DFT results

Formula & Functional & Remark & Result \\
\hline
single nickel adatom at the B-type step edge, with its triangular microfacet, on palladium (111) & transition-state theory on RPBE with PBEsol's prefactor & the same calculation in r2SCAN+rVV10 missed its lab check on barriers; the slab's magnetism may be an artefact & ledge-diffusion hop rate per path along the step bottom at 25 °C 6.3e+06 s⁻¹; ledge-diffusion hop rate per path along the step bottom at 100 °C 8.4e+07 s⁻¹; ledge-diffusion hop rate per path along the step bottom at 250 °C 1.6e+09 s⁻¹; ledge-diffusion hop rate per path along the step bottom at 400 °C 8.1e+09 s⁻¹ \\
isolated W adatom at a close-packed step edge of Ir(100) & transition-state theory on RPBE with r²SCAN+rVV10's prefactor & the same calculation in r2SCAN+rVV10 missed its lab check on barriers; the adatom is metastable, as it's lower once it enters or rearranges the surface & ledge-diffusion hop rate per path along the step bottom at 25 °C 3.5e-08 s⁻¹; ledge-diffusion hop rate per path along the step bottom at 100 °C 0.00037 s⁻¹; ledge-diffusion hop rate per path along the step bottom at 250 °C 15 s⁻¹; ledge-diffusion hop rate per path along the step bottom at 400 °C 5100 s⁻¹ \\
one Ag adatom at the A step of Cu(111), the step with a square microfacet & transition-state theory on RPBE with r²SCAN+rVV10's prefactor & the same calculation in r2SCAN+rVV10 missed its lab check on barriers & ledge-diffusion hop rate per path along the step bottom at 25 °C 3.5e+09 s⁻¹; ledge-diffusion hop rate per path along the step bottom at 100 °C 1.3e+10 s⁻¹; ledge-diffusion hop rate per path along the step bottom at 250 °C 5.8e+10 s⁻¹ \\
single rhodium adatom at the B-type step edge, with its triangular microfacet, on silver (111) & transition-state theory on RPBE with r²SCAN+rVV10's prefactor & the same calculation in r2SCAN+rVV10 missed its lab check on barriers; the adatom is metastable, as it's lower once it enters or rearranges the surface & ledge-diffusion hop rate per path along the step bottom at 25 °C 790000 s⁻¹; ledge-diffusion hop rate per path along the step bottom at 100 °C 1.6e+07 s⁻¹; ledge-diffusion hop rate per path along the step bottom at 250 °C 4.7e+08 s⁻¹; ledge-diffusion hop rate per path along the step bottom at 400 °C 3.1e+09 s⁻¹ \\
single manganese adatom at the B-type step edge, with its triangular microfacet, on platinum (111) & transition-state theory on RPBE with PBEsol's prefactor & the same calculation in r2SCAN+rVV10 missed its lab check on barriers & ledge-diffusion hop rate per path along the step bottom at 25 °C 8e+07 s⁻¹; ledge-diffusion hop rate per path along the step bottom at 100 °C 6.3e+08 s⁻¹; ledge-diffusion hop rate per path along the step bottom at 250 °C 6.6e+09 s⁻¹; ledge-diffusion hop rate per path along the step bottom at 400 °C 2.4e+10 s⁻¹ \\
one Fe adatom at the A step of Hf(0001), the step with a square microfacet & transition-state theory on RPBE with PBEsol's prefactor & the same calculation in r2SCAN+rVV10 missed its lab check on barriers; the program warned about an electronic state; functionals disagree on its spin; the slab's magnetism may be an artefact & ledge-diffusion hop rate per path along the step bottom at 25 °C 2.4 s⁻¹; ledge-diffusion hop rate per path along the step bottom at 100 °C 720 s⁻¹; ledge-diffusion hop rate per path along the step bottom at 250 °C 470000 s⁻¹; ledge-diffusion hop rate per path along the step bottom at 400 °C 1.7e+07 s⁻¹ \\
one Fe adatom at the A step of Ni(111), the step with a square microfacet & transition-state theory on r²SCAN+rVV10 with RPBE's prefactor & this method missed its lab check on barriers & ledge-diffusion hop rate per path along the step bottom at 25 °C 2.7e+06 s⁻¹; ledge-diffusion hop rate per path along the step bottom at 100 °C 4.8e+07 s⁻¹; ledge-diffusion hop rate per path along the step bottom at 250 °C 1.2e+09 s⁻¹; ledge-diffusion hop rate per path along the step bottom at 400 °C 7.6e+09 s⁻¹ \\